Simulation summary

rev-vdW-DF2//r²SCAN+rVV10 run on amorphous SiO2 after drying, with exposed, strained Si and a free OH coverage of 1.4 per nm², reaction O-H* + Hf(MeCp)2Me(OMe) → O-Hf(MeCp)2Me* + MeOH (Hf(MeCp)2Me(OMe) = methoxo(methyl)bis(methylcyclopentadienyl)hafnium), 1.45 nm² of surface per supercell (remark: r2SCAN+rVV10 missed its lab check on barriers; one patch of a glass that a learned potential made; the slab has a lower form) finished: activation energy E_a referenced to the adsorbed state = 1.28 eV, apparent barrier (transition state vs. separated reactants) = -0.55 eV
transition-state theory on r²SCAN+rVV10 run on Ru(0001) (clean surface), reaction Ru(EtCp)2 → C14H17Ru* + H* (by C-H scission; Ru(EtCp)2 = bis(ethylcyclopentadienyl)ruthenium) at a full inhibitor layer of pinacolborane (bound by HBpin → BC6H12O2* + ½ H2; 2.5 per nm²), less one molecule per cell,, supercell area 1.57 nm², p_gas = 10 Pa (remark: not checked against measurements; a spectator ligand has slipped on or left its metal; an unconfirmed saddle; with estimated vibrations) finished: log10(k_−1/s⁻¹) for the reverse step at 250 °C = 7.9
transition-state theory on optB88-vdW//r²SCAN+rVV10 run on Ru(0001) surface covered by disordered RuO2 with 3.8 OH/nm² (Ru native-oxide model), bis(ethylcyclopentadienyl)ruthenium adsorbed on a full inhibitor layer of acetic acid (bound by AcOH + OH* → C2H3O2* + H2O; 3.8 per nm²), supercell area 1.57 nm², p_gas = 10 Pa (remark: not checked against measurements; its electronic state is in doubt; one patch of a glass that a learned potential made; with estimated vibrations) finished: log10 of the equilibrium fractional coverage of the molecular (non-dissociated) precursor state at 250 °C, ignoring its reactions = -2.1
transition-state theory on r²SCAN+rVV10 run on amorphous InGaZnO4 surface with an OH density of 6.9 nm⁻², reaction MoF6 → MoF5* + F* (with one of the surface's O pulled off it and onto the Mo), supercell area 1.16 nm², p_gas = 10 Pa (remark: this method missed its lab check on sticking probabilities; a lower, reacted state exists; an approximate top, which may be no true saddle; includes a rearrangement of the surface; one patch of a glass that a learned potential made; other bonds change too; the saddle covers only part of the step; the saddle may be that of another motion; the slab has a lower form; with estimated vibrations) finished: E_a(from adsorbed state, 250 °C) in the Arrhenius rate law = 0.16 eV, log10(A / s⁻¹) for the reaction from the adsorbed state at 250 °C = 13.4, log10 of the forward rate constant from the adsorbed state (s⁻¹) at 250 °C = 11.8, log10 of the site-normalized forward reaction rate in s⁻¹ at 250 °C, treating the reaction as irreversible = 4.2
transition-state theory on HSE06-D3(BJ)//r²SCAN+rVV10 run on (0001)-oriented hexagonal La2O3 with a hydroxyl-terminated surface carrying 10.0 OH sites per nm², tricarbonyl(trimethylenemethane)ruthenium adsorbed on a full inhibitor layer of butanethiol (bound by BuSH + OH* → C4H9S* + H2O; 5.8 per nm²), less one molecule per cell,, supercell area 1.20 nm², p_gas = 10 Pa (remark: not checked against measurements; the slab has a lower form; the surface has many forms, and lower ones may exist; with estimated vibrations) finished: log10 of the equilibrium fractional coverage of the molecular (non-dissociated) precursor state at 250 °C, ignoring its reactions = -8.4
r²SCAN+rVV10 run on W(110) (clean surface), H2O adsorbed on a full inhibitor layer of butanoic acid (bound by nPrCOOH → C4H7O* + O* + ½ H2; 4.0 per nm²), 1.48 nm² of surface per supercell finished: difference in cell dipole moment, after minus before adsorption (positive if its positive end points outward) = 0.11 e Å, ΔΦ_ads = -0.14 eV, zero-point energy correction to the adsorption energy = 0.10 eV, harmonic adsorption entropy at 250 °C and 1 bar = -147 J/(mol K)
r²SCAN+rVV10 run on O-terminated TiN(111) with 1 ML O on the sites of the next N layer and H on 1/3 of the O atoms, reaction Ru(cymene)(chd) → Ru(cymene)* + chd (with further changes of bonds; Ru(cymene)(chd) = (1,3-cyclohexadiene)(p-cymene)ruthenium), 0.93 nm² of surface per supercell (remark: this method missed its lab check on barriers; crowded by its periodic images; other bonds change too) finished: activation energy E_a referenced to the adsorbed state = 1.99 eV, apparent barrier (transition state vs. separated reactants) = 0.63 eV
r²SCAN+rVV10 run on (2×1)-reconstructed Si(100) with each dimer capped by one NH2 and one H (NH2 groups all on the same side of the row), reaction N-H* + HfCp(NMe2)3 → N-Hf(NMe2)3* + CpH (HfCp(NMe2)3 = (cyclopentadienyl)tris(dimethylamido)hafnium), 1.18 nm² of surface per supercell (remark: this method missed its lab check on barriers; a higher saddle may lie on the way; crowded by its periodic images) finished: activation energy E_a referenced to the adsorbed state = 1.61 eV, apparent barrier (transition state vs. separated reactants) = 0.84 eV